Calculated properties

A two-dimensional structure of AuCl was studied in PBE, where its directionally averaged hole effective mass (harmonic mean) equals 0.566 m₀ and its average in-plane Young's modulus of the sheet equals 6.18 N/m.
TiSi2GeO8 [P-1] (at 4 GPa) was studied in r²SCAN, where its directionally averaged hole effective mass (harmonic mean) equals 1.452 m₀.
ordered In0.75Ga0.25P [Cm] (-1.5% biaxial strain in the (001) plane) was studied in PBE, where its directionally averaged hole effective mass (harmonic mean) equals 0.161 m₀, its energy difference ΔE with respect to the unstrained lattice equals 4.183 meV atom⁻¹ and its mean in-plane stress (negative in compression) equals -1.779 GPa.
GaP [R-3m] (at 12 GPa) was studied in PBE, where its directionally averaged hole effective mass (harmonic mean) equals 0.253 m₀. Experiment gives GaP (sphalerite, F-43m) at ambient pressure a hole mass of 0.67 m_e.
Within PBEsol, LaLuAl2O6 [P-3m1] (at 3 GPa) is found to have a directionally averaged hole effective mass (harmonic mean) of 1.965 m₀.
Within mBJ, α-Si3N4 [P31c] (remark: doubtful) is found to have a directionally averaged hole effective mass (harmonic mean) of 1.488 m₀.
Within PBE, ordered Sn0.25Si0.75C [Amm2] is found to have a directionally averaged hole effective mass (harmonic mean) of 0.458 m₀.
ZnSiO3 [C2/m] was studied in LDA (remark: doubtful), where its directionally averaged hole effective mass (harmonic mean) equals 1.868 m₀.
Within PBE+D3(BJ), ordered GaSe0.75S0.25 [R3m] is found to have a directionally averaged hole effective mass (harmonic mean) of 0.262 m₀.
ordered Ge0.5Si0.5O2 [C2] was studied in PBE (remark: doubtful), where its directionally averaged hole effective mass (harmonic mean) equals 3.290 m₀.
Li4GeCO6 [C2] was studied in r2SCAN+rVV10, where its directionally averaged hole effective mass (harmonic mean) equals 2.151 m₀.
Within PBEsol, Sn2ZrTiO6 [Pmm2] (-1.5% uniaxial strain along [010]) (remark: doubtful) is found to have a directionally averaged hole effective mass (harmonic mean) of 0.449 m₀.
Within r2SCAN+rVV10, SnSc2Te4 [R-3m] (on the lattice of GeSc2Te4) (remark: doubtful: the gap is so narrow that the bands may be inverted) is found to have a directionally averaged hole effective mass (harmonic mean) of 0.487 m₀.
Mg2SiO4 [Fd-3m] (-3% biaxial strain in the (001) plane, other dimensions held) was studied in PBEsol (remark: doubtful), where its directionally averaged hole effective mass (harmonic mean) equals 2.090 m₀.
Li2TaNbO6 [R3] (-3% uniaxial strain along [0001], other dimensions held) was studied in PBEsol (remark: doubtful), where its directionally averaged hole effective mass (harmonic mean) equals 2.857 m₀.
Within PBE+D3(BJ), InB5N6 [Amm2] (remark: doubtful) is found to have a directionally averaged hole effective mass (harmonic mean) of 0.837 m₀.